Simulation summary

## Sr$_2$ZnPAs [Cmc2$_1$], (100) surface, 8.4 Å slab
PET-OMat-S (machine-learned potential) results
γ$_{surf}$: 0.76 J/m^2